HSE06 ΔSCF on r2SCAN geometries gives an O atom (neighbours Ga at 1.85 Å (which has 4 O), Ga at 1.91 Å (5 O), Ga at 1.92 Å (4 O)) in reduced-density amorphous InGaZnO<sub>4</sub> (ρ = 5.24 g cm⁻³) (pristine, quenched model 2) (remark: not checked against measurements; a learned potential made the glass) a core-level O 1s binding-energy shift (relative to its element's mean in the defect-free film) of 0.71 eV. r2SCAN ΔSCF on HSE06 geometries predicts that an O atom (bonded to 1 H at 1.05 Å and 2 Si at 1.72 Å; bonded to the added H; 4.2 Å into the amorphous SiO2 from the interface) at interstitial H (charge +1; 4.8 Å into the amorphous SiO2 from the interface) in a stack of (001)Si/SiO<sub>2</sub> structure (model no. 3) (remark: atoms' shifts narrowly missed their lab check; one small model of the interface) has a core-level O 1s binding-energy shift (relative to the same atom without the defect) of 3.13 eV. HSE06 ΔSCF on r2SCAN geometries predicts that O<sub>i</sub>–P<sub>Si</sub> in quartz (silicon(IV) oxide) [P3<sub>2</sub>21] (charge +1, atom: O with 1 O at 1.47 Å and 1 P at 1.58 Å, part of the defect) (remark: such values missed their lab check) has a core-level O 1s binding-energy shift (relative to the perfect crystal) of 3.43 eV.